crystal & space group & theory & result \\
\hline
DyCr2Si2 & I4/mmm & r2SCAN meta-GGA & interband ε2 (3 eV) 18; interband ε2 (5 eV) 7.4 \\
VTe2 (vanadium(IV) telluride) & R3m & r2SCAN+rVV10 & states at the Fermi level per eV per atom of its element (V 3d) 0.18; states at the Fermi level per eV per atom of its element (Te 5s) 0.001; states at the Fermi level per eV per atom of its element (Te 5p) 0.063 \\